Computed values

amorphous Hf75Sc25 oxide by r2SCAN+rVV10 (remark: a learned potential made the glass) => gravimetric density 8.212 g/cc, elastic modulus 139 GPa, avg. CN of cations 6.24, mean bond length 2.104 Å, energy of formation ΔE_f -3.75 eV per atom
amorphous Si58Sr29Y13 oxide by r²SCAN (remark: a learned potential made the glass) => static relative permittivity 8.93